1. La2YAlO6 (P-6m2, #187), keeping the La2ScAlO6 lattice: PBEsol0 computed Eg^dir 6.046 eV